1. rhombohedral CaYSe2 in No. 166, +4.5% biaxial strain in the (0001) plane: PBEsol reflectance at 589 nm 9.234 %, refractive index n (λ = 589 nm) 1.698, extinction coefficient k at 589 nm 0.451, refractive index n (λ = 193 nm) 1.968, extinction coefficient k at 193 nm 2.038
2. tetragonal Mo2Al3 in No. 139: PBEsol reflectance at 589 nm 55.94 %, refractive index n (λ = 589 nm) 2.965, extinction coefficient k at 589 nm 3.346, refractive index n (λ = 193 nm) 1.694, extinction coefficient k at 193 nm 3.051
3. monoclinic Cr2Ir2CoNi in No. 6: r²SCAN reflectance at 589 nm 69.95 %, refractive index n (λ = 589 nm) 4.297, extinction coefficient k at 589 nm 5.398, refractive index n (λ = 193 nm) 1.004, extinction coefficient k at 193 nm 2.394
4. rhombohedral Mg4NiPd2Ag in No. 166: r²SCAN reflectance at 589 nm 69.30 %, refractive index n (λ = 589 nm) 1.367, extinction coefficient k at 589 nm 3.494, refractive index n (λ = 193 nm) 0.984, extinction coefficient k at 193 nm 1.312
5. Cd4HgO5 in I4/m: MS-PBEl reflectance at 589 nm 24.78 %, refractive index n (λ = 589 nm) 2.835, extinction coefficient k at 589 nm 0.607, refractive index n (λ = 193 nm) 1.970, extinction coefficient k at 193 nm 1.053
6. tetragonal NbIrAgAl in No. 131, on the lattice of NbIrCuAl: PBEsol reflectance at 589 nm 51.25 %, refractive index n (λ = 589 nm) 3.359, extinction coefficient k at 589 nm 2.926, refractive index n (λ = 193 nm) 1.931, extinction coefficient k at 193 nm 2.402
7. rhombohedral MnBO3 in No. 167, on the lattice of YbBO3: r²SCAN reflectance at 589 nm 21.10 %, refractive index n (λ = 589 nm) 1.096, extinction coefficient k at 589 nm 1.079, refractive index n (λ = 193 nm) 1.755, extinction coefficient k at 193 nm 0.528
8. trigonal HfNbPtS6 in No. 156, +1% uniaxial strain along [11-20]: rev-vdW-DF2 reflectance at 589 nm 43.23 %, refractive index n (λ = 589 nm) 4.011, extinction coefficient k at 589 nm 1.776, refractive index n (λ = 193 nm) 2.036, extinction coefficient k at 193 nm 1.681
9. orthorhombic LaY2RhPd2In3 in No. 38: PBEsol reflectance at 589 nm 49.29 %, refractive index n (λ = 589 nm) 2.893, extinction coefficient k at 589 nm 2.768, refractive index n (λ = 193 nm) 1.133, extinction coefficient k at 193 nm 1.774
10. Ti4N3 in I4/mmm, at 2.5 GPa: PBEsol reflectance at 589 nm 55.77 %, refractive index n (λ = 589 nm) 2.725, extinction coefficient k at 589 nm 3.282, refractive index n (λ = 193 nm) 2.018, extinction coefficient k at 193 nm 1.807
11. orthorhombic HfGaB4 in No. 71: v2-sregTM reflectance at 589 nm 55.24 %, refractive index n (λ = 589 nm) 3.192, extinction coefficient k at 589 nm 3.309, refractive index n (λ = 193 nm) 1.683, extinction coefficient k at 193 nm 2.222
12. tetragonal ZnLa2C2 in No. 139, on the lattice of MgLa2C2: PBEsol reflectance at 589 nm 53.58 %, refractive index n (λ = 589 nm) 2.972, extinction coefficient k at 589 nm 3.135, refractive index n (λ = 193 nm) 1.910, extinction coefficient k at 193 nm 1.949
13. orthorhombic AgC4As3 in No. 46: r2SCAN+rVV10 reflectance at 589 nm 41.25 %, refractive index n (λ = 589 nm) 3.039, extinction coefficient k at 589 nm 2.092, refractive index n (λ = 193 nm) 1.608, extinction coefficient k at 193 nm 1.556
14. tetragonal Sb in No. 123: MS1 reflectance at 589 nm 95.19 %, extinction coefficient k at 589 nm 5.776, refractive index n (λ = 193 nm) 1.147, extinction coefficient k at 193 nm 2.616 [experiment: Sb (R-3m): refractive index 3.027 (at 656 nm)]
15. KMoOsO6 in P312, on the lattice of KCrOsO6: PBEsol reflectance at 589 nm 13.41 %, refractive index n (λ = 589 nm) 2.113, extinction coefficient k at 589 nm 0.264, refractive index n (λ = 193 nm) 2.051, extinction coefficient k at 193 nm 0.464
16. monoclinic Si2PN3 in No. 4, on the lattice of Ge2PN3: G0W0+BSE reflectance at 589 nm 23.05 %, refractive index n (λ = 589 nm) 2.847